DFT results

## C4H6Cl10Si4 (No. 2)
HSE06+D3(BJ) results
theoretical smallest direct gap: 6.532 eV
hole mass (harmonic mean over directions): 1.971 m_e

## ZrGeO4 (I41/a), +4.5% shear strain between [100] and [001]
HSE06 results
theoretical smallest direct gap: 5.935 eV
hole mass (harmonic mean over directions): 1.245 m_e
energy relative to the unstrained cell: 5.381 meV/atom
shear stress: 3.664 GPa